Calculated properties

According to PET-MAD, by classical dynamics, tetragonal ordered Ta0.5Nb0.5C in I4_1/amd, no. 141 (temperature: 1600) has a mean αL (300–1600 K) from uMLIP molecular dynamics of 6.5 ppm/°C.

According to PET-MAD, by classical dynamics, CoRuP2 in P21/m (temperature: 1600) has a mean αL (300–1600 K) from uMLIP molecular dynamics of 14.1 ppm/°C.